strained cells' levels (r2SCAN, without spin-orbit coupling) gives zinc-blende BeSe [F-43m] a holes' deformation potential of 2.2 eV.